Calculated properties

Within LDA, PtAl4 (C2/m) (at 10 GPa) is found to have a lattice constant a of 8.719 Å, a lattice constant b of 2.818 Å, a lattice constant c of 6.502 Å, a density of 7.180 g/cm³, a mean distance to the nearest neighbour of 2.601 Å and a mean distance from the Pt site to its 12 nearest neighbours of 2.688 Å.